DFT results

Q: What does PET-OMat-S (machine-learned potential) give for MnZnO3 in R32, rhombohedral (+3% biaxial strain in the (0001) plane)?
A: The volume is 10.6 Å³ per atom.

Task: estimate the PBE result for BaCaHf2O6 in P4/mmm, tetragonal (at 5 GPa).
Answer: volume 14.0 Å³ per atom